SiO2(101) (α-cristobalite) with a surface hydroxyl density of 4.9 nm⁻² in the form of single silanols, etch step (*NH)2(*O)SiF + HF(g) + NH3(g) → (*NH)(*O)SiF2···*NH2 + NH3(g) (HF adding across the Si-N back bond, with NH3 as the proton's relay; NH in place of two of the site's O neighbours), 1.63 nm^2 surface supercell; r2SCAN+rVV10; new Si–F bond length in the product 1.62 Å; new N–H bond length in the product 1.02 Å
InGaZnO4 (IGZO) [P2/m], pair made of a vacancy on the Ga sublattice and Hf replacing In (V_{Ga}–Hf_{In}), ordered rows of Ga and Zn, -1 charge state, total spin 1/2, at the In site 6-fold coordinated by O (average 2.19 Å), near-C1 symmetry; HSE; summed spin population Σρ(Ga) -0.01 electrons; summed spin population Σρ(Hf) 0.00 electrons; summed spin population Σρ(In) 0.00 electrons; summed spin population Σρ(O) 0.99 electrons; summed spin population Σρ(Zn) 0.01 electrons